SrPt4In6 (#121) / DFT (r2SCAN) / volume per atom: 23 Å3/atom
YTiTaIr2 (#119) / DFT (r2SCAN) / volume per atom: 20 Å3/atom
SrAuZn2Ge (#107) / DFT (r2SCAN) / volume per atom: 20 Å3/atom
Li2InBr3 (#115) / r2SCAN+rVV10 / volume per atom: 26 Å3/atom
Cd3CoCl8 (R-3m) / r2SCAN+U+rVV10 / volume per atom: 24 Å3/atom
Hf9Mo4As (#194) / DFT (r2SCAN) / volume per atom: 20 Å3/atom
Mg3In3Sn2 (#47) / DFT (r2SCAN) / volume per atom: 24 Å3/atom
La5Cu (#123) / DFT (r2SCAN) / volume per atom: 33 Å3/atom